Relaxed structures from a DFT study of the reaction Si2H5* + H* → SiH2* + SiH4(g) (elimination from an adsorbed fragment; the group's SiH3 leaves with the other site's H, and its Si atom bonds to that site) at the two atoms of one dimer (Ge-Si2H5 and Ge-H) on otherwise H-covered Ge(001)-2×1

They can include metastable forms and reference structures, such as a clean host or a free molecule. Learned potentials proposed many of the starting structures, and made any amorphous part.

A slab (Ge112H48Si), relaxed in r2SCAN+rVV10 with the first 64 atoms held:
161
Lattice="16.001 0 0 0 16.001 0 0 0 27.5" pbc="T T F"
H 2 0.829 6
H 6 0.829 6
H 10.001 0.829 6
H 14.001 0.829 6
H 2 3.171 6
H 6 3.171 6
H 10.001 3.171 6
H 14.001 3.171 6
H 2 4.829 6
H 6 4.829 6
H 10.001 4.829 6
H 14.001 4.829 6
H 2 7.171 6
H 6 7.171 6
H 10.001 7.171 6
H 14.001 7.171 6
H 2 8.83 6
H 6 8.83 6
H 10.001 8.83 6
H 14.001 8.83 6
H 2 11.172 6
H 6 11.172 6
H 10.001 11.172 6
H 14.001 11.172 6
H 2 12.83 6
H 6 12.83 6
H 10.001 12.83 6
H 14.001 12.83 6
H 2 15.172 6
H 6 15.172 6
H 10.001 15.172 6
H 14.001 15.172 6
Ge 2 2 7
Ge 6 2 7
Ge 10.001 2 7
Ge 14.001 2 7
Ge 2 6 7
Ge 6 6 7
Ge 10.001 6 7
Ge 14.001 6 7
Ge 2 10.001 7
Ge 6 10.001 7
Ge 10.001 10.001 7
Ge 14.001 10.001 7
Ge 2 14.001 7
Ge 6 14.001 7
Ge 10.001 14.001 7
Ge 14.001 14.001 7
Ge 0 2 8.414
Ge 4 2 8.414
Ge 8.001 2 8.414
Ge 12.001 2 8.414
Ge 0 6 8.414
Ge 4 6 8.414
Ge 8.001 6 8.414
Ge 12.001 6 8.414
Ge 0 10.001 8.414
Ge 4 10.001 8.414
Ge 8.001 10.001 8.414
Ge 12.001 10.001 8.414
Ge 0 14.001 8.414
Ge 4 14.001 8.414
Ge 8.001 14.001 8.414
Ge 12.001 14.001 8.414
Ge 4.032 0 9.822
Ge 7.969 0 9.822
Ge 12.032 0 9.822
Ge 15.97 0 9.822
Ge 4.03 4 9.821
Ge 7.967 3.998 9.818
Ge 12.034 3.998 9.818
Ge 15.971 4 9.821
Ge 4.034 8 9.825
Ge 7.975 8.001 9.828
Ge 12.026 8 9.829
Ge 15.967 8.001 9.825
Ge 4.03 12.001 9.821
Ge 7.967 12.003 9.818
Ge 12.034 12.002 9.818
Ge 15.971 12.001 9.821
Ge 2 0 11.149
Ge 10 0 11.149
Ge 2 4 11.149
Ge 10 3.994 11.137
Ge 2 8 11.15
Ge 2 12 11.15
Ge 10 12.007 11.137
Ge 10 8 11.173
Ge 6.001 0 11.32
Ge 14 0 11.32
Ge 5.999 3.998 11.316
Ge 14.002 3.999 11.317
Ge 6.004 8.001 11.325
Ge 13.997 8 11.325
Ge 6 12.002 11.317
Ge 14.001 12.002 11.317
Ge 2 2 12.512
Ge 10.001 2.001 12.506
Ge 1.999 6 12.513
Ge 10 5.983 12.517
Ge 2 10 12.513
Ge 10 10.017 12.517
Ge 2 14.001 12.512
Ge 10 14 12.506
Ge 6 2.001 12.781
Ge 14.002 2 12.781
Ge 5.997 5.995 12.783
Ge 14.003 5.994 12.784
Ge 5.997 10.006 12.784
Ge 14.003 10.005 12.785
Ge 6 14.001 12.782
Ge 14.001 14 12.781
Ge 0.118 2 14.072
Ge 3.882 2 14.072
Ge 8.12 1.998 14.067
Ge 11.881 1.997 14.067
Ge 0.118 6 14.074
Ge 3.881 6 14.073
Ge 8.118 5.969 14.074
Ge 11.883 5.969 14.074
Ge 0.119 10.001 14.074
Ge 3.881 10.001 14.074
Ge 8.118 10.034 14.075
Ge 11.882 10.034 14.076
Ge 0.118 14.001 14.072
Ge 3.882 14 14.072
Ge 8.12 14.006 14.068
Ge 11.881 14.005 14.068
Ge 0.753 0 15.332
Ge 3.248 0 15.332
Ge 8.753 0.001 15.329
Ge 11.248 0 15.329
Ge 0.752 3.999 15.334
Ge 3.247 3.999 15.333
Ge 8.754 3.982 15.35
Ge 11.247 3.981 15.349
Ge 0.752 8 15.334
Ge 3.248 8 15.334
Ge 8.695 8.001 15.279
Ge 11.305 8.001 15.28
Ge 0.753 12.002 15.334
Ge 3.248 12.001 15.334
Ge 8.753 12.021 15.35
Ge 11.247 12.021 15.351
H 0.217 0 16.774
H 3.784 0 16.774
H 8.215 0.001 16.77
H 11.786 0 16.771
H 0.217 3.997 16.776
H 3.784 3.999 16.776
H 8.214 3.979 16.79
H 11.788 3.979 16.789
H 0.216 8 16.776
H 3.785 8 16.776
H 0.216 12.002 16.776
H 3.784 12.003 16.776
H 8.212 12.022 16.79
H 11.787 12.023 16.791
Si 10 7.978 17.246
H 9.999 6.723 18.041
H 9.999 9.179 18.12
